Simulation summary

| Compound | Space group | Method | Remark | Energy of mixing from SiO2 and CO2 in the P6222 structure [meV/atom] |
|---|---|---|---|---|
| orthorhombic SiC2O6 | C222, orthorhombic | PBE+D3 | doubtful: it includes the strain energy of another functional's geometry | -2.222 |
| orthorhombic Si2CO6 | C222, orthorhombic | PBE+D3 | doubtful: it includes the strain energy of another functional's geometry | -9.560 |